| compound | case | method | remark | core-level Cu 2p3/2 binding-energy shift (relative to Cu bonded to 2 O and 2 C in gaseous Cu(hfac)(vtms), after adding the adsorbate-free surface's work function) [eV] |
|---|---|---|---|---|
| bare Cu(111) | Cu atom (in C10H14CuO4; bonded to 2 O and C, and to 3 Cu of the surface) of the adsorbed product of the step Cu(acac)2 → Cu(acac)* + acac*, coverage 1.14 per nm² | RPBE ΔSCF on r²SCAN+rVV10 geometries | not checked against measurements; the product may have lower forms; less sure for a transition metal in a compound | -3.07 |